Calculated properties

orthorhombic PtPd5Zr2 (space group Pbam, orthorhombic); DFT (r2SCAN); average atomic basin volume of zirconium from Bader analysis 12.3 Å³; average atomic basin volume of palladium from Bader analysis 16.8 Å³; average atomic basin volume of platinum from Bader analysis 19.4 Å³
monoclinic TiAg3Br2F6 (space group C2/m, monoclinic); DFT (r2SCAN); average atomic basin volume of silver from Bader analysis 18.8 Å³; average atomic basin volume of titanium from Bader analysis 6.5 Å³; average atomic basin volume of bromine from Bader analysis 28.7 Å³; average atomic basin volume of fluorine from Bader analysis 14.4 Å³
orthorhombic Zn2Au3Y2 (space group Cmcm, orthorhombic); DFT (r2SCAN); average atomic basin volume of yttrium from Bader analysis 15.9 Å³; average atomic basin volume of gold from Bader analysis 27.3 Å³; average atomic basin volume of zinc from Bader analysis 15.2 Å³
monoclinic Zn2IrSr2 (space group C2/m, monoclinic); DFT (r2SCAN); average atomic basin volume of strontium from Bader analysis 21.3 Å³; average atomic basin volume of iridium from Bader analysis 33.8 Å³; average atomic basin volume of zinc from Bader analysis 27.2 Å³
tetragonal PtMgBa (space group P4/nmm, tetragonal); DFT (r2SCAN); average atomic basin volume of barium from Bader analysis 30.6 Å³; average atomic basin volume of magnesium from Bader analysis 7.1 Å³; average atomic basin volume of platinum from Bader analysis 43.8 Å³
orthorhombic Tl4BaLi (space group Cmcm, orthorhombic); DFT (r2SCAN); average atomic basin volume of lithium from Bader analysis 3.9 Å³; average atomic basin volume of barium from Bader analysis 29.4 Å³; average atomic basin volume of thallium from Bader analysis 35.0 Å³
orthorhombic Cr3WV2 (space group Cmmm, orthorhombic); DFT (r2SCAN); average atomic basin volume of vanadium from Bader analysis 11.2 Å³; average atomic basin volume of tungsten from Bader analysis 17.8 Å³; average atomic basin volume of chromium from Bader analysis 12.7 Å³
orthorhombic gallium oxide (Ga2O3) (space group Cmc21, orthorhombic); DFT (r2SCAN); average atomic basin volume of gallium from Bader analysis 9.1 Å³; average atomic basin volume of oxygen from Bader analysis 17.5 Å³